{"compound": "UBiTe", "space_group": "P4/nmm, tetragonal", "system": "+3% biaxial strain in the (001) plane", "method": "rVV10", "electronic DOS in a window of about ±0.2 eV centered on the Fermi energy [states/eV per atom]": 1.513, "degree of spin polarisation around EF [%]": 86.05, "maximum spin magnetic moment on a single atom [Bohr magnetons]": 2.606, "energy relative to the unstrained structure [meV atom⁻¹]": 22.67, "average in-plane stress (σxx + σyy)/2 (tensile > 0) [GPa]": 3.563}
{"compound": "Mo3PtB4", "space_group": "Pmmm, orthorhombic", "method": "PBEsol", "mean atomic volume [A^3/atom]": 10.3}